Computed values

| Compound | Symmetry | Method | Theoretical energy band gap [eV] |
|---|---|---|---|
| Sr₂PtH₆ | Cmce, orthorhombic | HSE06 | 2.0 |